Simulation summary

Task: estimate the DFT (PBEsol) result for ZnMn2SnO6 (R3) (antiferromagnetic order between adjacent (0001) planes).
Answer: V/N 10.5 Å^3/atom

Task: estimate the DFT (PBEsol) result for Ba2ZrGeO6 (P4/mmm) (P4/mmm order with 67% unlike pairs).
Answer: V/N 13.2 Å^3/atom

Task: estimate the rev-vdW-DF2 result for CaMgP2Te3Se3 (P1).
Answer: V/N 28.4 Å^3/atom

Task: estimate the r2SCAN meta-GGA result for AuRhO2 (R-3m).
Answer: V/N 12.7 Å^3/atom